DFT results

Y2Cd3Si2 [C2/m] / PET-OMat-S (machine-learned potential) / bulk modulus 66 GPa
Rh5Mn [P-3m1] / optPBE-vdW / magnetic moment 0.3 μB per atom
TlC4O2F2 [P-1] / rSCAN / calculated band gap 3.0 eV
Al4CO4 [Cmc21], +1.5% strain applied along the [001] axis / DFT (PBEsol) / calculated band gap 3.7 eV
Sr2ZrPdO6 [Fm-3m] / MACE-MPA-0 (machine-learned potential) / formation energy -2.5 eV per atom
TiPtGe [P-43m] / HSE12 / calculated band gap 0.0 eV
Ba2CoCuN2 [Pmmm] / PET-OMat-S (machine-learned potential) / elastic Debye temperature 299.2 K
GaBP2 [P3m1], -0.8% biaxial strain in the (11-20) plane / r2SCAN meta-GGA / strain normal to the (11-20) plane 0.337 %